{"formula": "GaHf₃N", "sg": "Pm3̄m", "xc": "DFT-r2SCAN", "magnetic moment [μB/atom]": 0.00}
{"formula": "BaClO₂Sb", "sg": "Cmcm", "xc": "DFT-r2SCAN", "magnetic moment [μB/atom]": 0.00}
{"formula": "Ba2Zn(PO4)2", "sg": "C2/m", "xc": "DFT-r2SCAN", "magnetic moment [μB/atom]": 0.00}
{"formula": "H₆Na₂Ta", "sg": "P6̄2m", "xc": "DFT-r2SCAN", "magnetic moment [μB/atom]": 0.00}